DFT results

compound & space group & functional & remark & hole conductivity effective mass (directional harmonic mean) [m_e] \\
\hline
cubic barium stannate & Pm$\bar{3}$m & PBEsol & doubtful & 0.970 \\